Computed values

[r2SCAN] sodium lithium molybdenum oxide (Na3LiMo4O12) in Im-3m, cubic: magnetic moment = 0.00 μB per atom
[r2SCAN] magnesium zinc sulfide (MgZnS2) in P-4m2, tetragonal: magnetic moment = 0.00 μB per atom